Computed values

| Formula | Case | Theory | Remark | Total spin population on the B atoms [electrons] | Total spin population on the N atoms [electrons] |
|---|---|---|---|---|---|
| c-boron nitride | B-on-N antisite ($\mathrm{B_{N}}$), +3 charge state, S = 1/2, symmetry close to C1 | DD-PBE0 on HSE06 geometries | this charge is never the stable one | 0.73 | 0.26 |